{"formula": "CoSi2 growth by thermal ALD from cobalt acetylacetonate, Co(acac)3, followed by SiH4 on a CoSi2(110) surface terminated by both Co and Si", "case": "doses: 10 Pa for 2 s then 100 Pa for 10 s, with 5 s purges, acac: acetylacetonate", "xc": "a mean-field microkinetic model on optB88-vdW//rev-vdW-DF2 (worse than guessing on published processes)", "remark": "this model missed its lab check; the model has no sink for the precursor's carbon, so any that stays limits growth; no growth of CoSi2, with solid C favoured; that may be false, as this functional puts deposition too far uphill", "net Co loading per cycle at T = 100 °C [atoms/nm²]": 0.00, "net Si loading per cycle at T = 100 °C [atoms/nm²]": 0.00}
{"formula": "Co grown on Co(0001) by thermal ALD from CoCp(CO)2 and N2O", "case": "doses: 10 Pa for 2 s then 100 Pa for 10 s, with 5 s purges", "xc": "a mean-field microkinetic model on optB88-vdW//rev-vdW-DF2 (worse than guessing on published processes)", "remark": "this model missed its lab check; the model has no sink for the precursor's carbon, so any that stays limits growth; no growth of Co, with solid C favoured; that may be false, as this functional puts deposition too far uphill", "net Co loading per cycle at T = 100 °C [atoms/nm²]": 0.00, "net Co loading per cycle at T = 200 °C [atoms/nm²]": 0.00}